crystal	symmetry	system	functional	result
Fe2Si	P-3m1	+1.6% uniaxial strain along [0001], other dimensions held	HSE12	electronic DOS in a window of about ±0.2 eV centered on the Fermi energy 0.290 states/eV per atom; spin polarization ratio near the Fermi energy -30.89 %; largest local spin magnetic moment μ_spin 3.063 μB
Fe3Co4Mn3	P3m1	on the lattice of Fe3Co4Pd3	HSE06 hybrid DFT	electronic DOS in a window of about ±0.2 eV centered on the Fermi energy 0.293 states/eV per atom; spin polarization ratio near the Fermi energy -18.69 %; largest local spin magnetic moment μ_spin 3.963 μB
Ge2MnPtSr	I-4m2	-	MN15-L	electronic DOS in a window of about ±0.2 eV centered on the Fermi energy 0.370 states/eV per atom; spin polarization ratio near the Fermi energy 25.62 %; largest local spin magnetic moment μ_spin 4.173 μB
CoNi5Si3	I-4m2	-	rev-vdW-DF2	electronic DOS in a window of about ±0.2 eV centered on the Fermi energy 0.441 states/eV per atom
Al3Mo2Cu	P4/mmm	+2% biaxial strain in the (001) plane, other dimensions held	r²SCAN+D3(BJ)-ATM	electronic DOS in a window of about ±0.2 eV centered on the Fermi energy 0.518 states/eV per atom; strain-induced change in total energy 11.85 meV per atom; half-trace of the in-plane stress tensor (compression negative) 6.121 GPa
CoBi2O6	P-31m	-	r²SCAN+SOC	electronic DOS in a window of about ±0.2 eV centered on the Fermi energy 0.263 states/eV per atom; largest local spin magnetic moment μ_spin 2.725 μB; highest atom-resolved orbital moment mL in absolute value 0.094 μB
OTi2	P42/mnm	keeping the Zr2O lattice	WC	electronic DOS in a window of about ±0.2 eV centered on the Fermi energy 0.961 states/eV per atom
Zr3Pd2NiAl3	P-62m	-1% uniaxial strain along [11-20]	DFT (PBEsol)	electronic DOS in a window of about ±0.2 eV centered on the Fermi energy 0.491 states/eV per atom; strain-induced change in total energy 0.869 meV per atom; uniaxial normal stress (compression negative) -1.188 GPa
Hf5TaAg2	P-4m2	-	mBEEF	electronic DOS in a window of about ±0.2 eV centered on the Fermi energy 0.918 states/eV per atom
MgRh2Ta	Fm-3m	-	LDA (VWN)	electronic DOS in a window of about ±0.2 eV centered on the Fermi energy 0.774 states/eV per atom; ⟨vF⟩ 3.066 10⁵ m/s
Mo2NV	P63/mmc	-	DFT (PBEsol)	electronic DOS in a window of about ±0.2 eV centered on the Fermi energy 0.781 states/eV per atom
HfZr4In	Cmmm	-	r²SCAN+SOC	electronic DOS in a window of about ±0.2 eV centered on the Fermi energy 1.066 states/eV per atom
Hf3Sn	Cmcm	-	HSE12s	electronic DOS in a window of about ±0.2 eV centered on the Fermi energy 0.603 states/eV per atom
Ge2NiSi2Zr3	Pmm2	-	r2SCAN meta-GGA	electronic DOS in a window of about ±0.2 eV centered on the Fermi energy 0.349 states/eV per atom
NiSi3Zr	Cmmm	P = 12 GPa	r2SCAN meta-GGA	electronic DOS in a window of about ±0.2 eV centered on the Fermi energy 0.192 states/eV per atom
BaInP	P63/mmc	-	rev-vdW-DF2	electronic DOS in a window of about ±0.2 eV centered on the Fermi energy 0.469 states/eV per atom
BaPdF5	Immm	+1% biaxial strain in the (001) plane, other dimensions held	r2SCAN meta-GGA	electronic DOS in a window of about ±0.2 eV centered on the Fermi energy 0.090 states/eV per atom; strain-induced change in total energy 1.240 meV per atom; half-trace of the in-plane stress tensor (compression negative) 1.590 GPa
ScCuNiGe2	I-4m2	on the lattice of YCuNiGe2	PBEsol+SOC	electronic DOS in a window of about ±0.2 eV centered on the Fermi energy 0.426 states/eV per atom
Co3FeSc2	R-3m	under biaxial strain of +1.6% in the (0001) plane, other dimensions fixed	HSE06 hybrid DFT	electronic DOS in a window of about ±0.2 eV centered on the Fermi energy 0.346 states/eV per atom; spin polarization ratio near the Fermi energy -31.25 %; largest local spin magnetic moment μ_spin 2.885 μB
FeB-type BMn	Pnma	under biaxial strain of +1.5% in the (010) plane, other dimensions fixed	SCAN	electronic DOS in a window of about ±0.2 eV centered on the Fermi energy 0.240 states/eV per atom; spin polarization ratio near the Fermi energy -29.40 %; largest local spin magnetic moment μ_spin 2.341 μB
Co2Pd2Pt	I4mm	-	DFT-LDA	electronic DOS in a window of about ±0.2 eV centered on the Fermi energy 1.129 states/eV per atom; spin polarization ratio near the Fermi energy -31.47 %; largest local spin magnetic moment μ_spin 1.803 μB; magnetocrystalline anisotropy energy E_MCA (positive favors an easy axis) 0.127 meV per atom; magnetocrystalline anisotropy energy density (positive for an easy axis) 1.600 MJ/m³; orbital part of the moment on the most strongly magnetic element 0.068 μB
CrPt6Ru2	C2/m	keeping the CrRu2Rh6 lattice	DFT (PBEsol)	electronic DOS in a window of about ±0.2 eV centered on the Fermi energy 1.090 states/eV per atom
Ti3Si	Fm-3m	-	HSEsol	electronic DOS in a window of about ±0.2 eV centered on the Fermi energy 0.318 states/eV per atom; spin polarization ratio near the Fermi energy -30.67 %; Voigt–Reuss–Hill shear modulus 63.66 GPa; Hill-averaged Young's modulus 167.2 GPa; C11 200.4 GPa; C12 123.1 GPa
CsRb2RhO4	I-4m2	-	vdW-DF2	electronic DOS in a window of about ±0.2 eV centered on the Fermi energy 0.568 states/eV per atom; spin polarization ratio near the Fermi energy 93.80 %; largest local spin magnetic moment μ_spin 0.894 μB
CuNi3P4Sr2	P-4m2	-	HSE06 hybrid DFT	electronic DOS in a window of about ±0.2 eV centered on the Fermi energy 0.358 states/eV per atom
Co2CuIO6	R3	-	BEEF-vdW	electronic DOS in a window of about ±0.2 eV centered on the Fermi energy 0.634 states/eV per atom; spin polarization ratio near the Fermi energy -76.71 %; largest local spin magnetic moment μ_spin 2.508 μB
PSnTe3	P21/m	keeping the SnAsTe3 lattice	TPSS	electronic DOS in a window of about ±0.2 eV centered on the Fermi energy 0.442 states/eV per atom
FeNi4Zn3	P4/mmm	-	PBEsol+SOC	electronic DOS in a window of about ±0.2 eV centered on the Fermi energy 0.537 states/eV per atom; largest local spin magnetic moment μ_spin 2.564 μB; highest atom-resolved orbital moment mL in absolute value 0.062 μB
CoCu7	P-6m2	keeping the Cu7Ag lattice	OFR2	electronic DOS in a window of about ±0.2 eV centered on the Fermi energy 0.489 states/eV per atom; spin polarization ratio near the Fermi energy -27.63 %; largest local spin magnetic moment μ_spin 1.571 μB
Pb5Si4C	Imm2	on the lattice of Sn5Si4C	DFT (PBEsol)	electronic DOS in a window of about ±0.2 eV centered on the Fermi energy 0.411 states/eV per atom
Al5TiZn2	C2/m	under biaxial strain of +2% in the (010) plane, other dimensions fixed	DFT (PBEsol)	electronic DOS in a window of about ±0.2 eV centered on the Fermi energy 0.347 states/eV per atom; strain-induced change in total energy 8.248 meV per atom; half-trace of the in-plane stress tensor (compression negative) 3.977 GPa
Ta2NbMo3	R-3m	on the lattice of Hf2NbMo3	LDA (VWN)+SOC	electronic DOS in a window of about ±0.2 eV centered on the Fermi energy 0.849 states/eV per atom